First-principles data

## (2-1-12) trigonal Ta6CN2 surface in No. 162
DFT-r2SCAN results
work function φ: 3.88 eV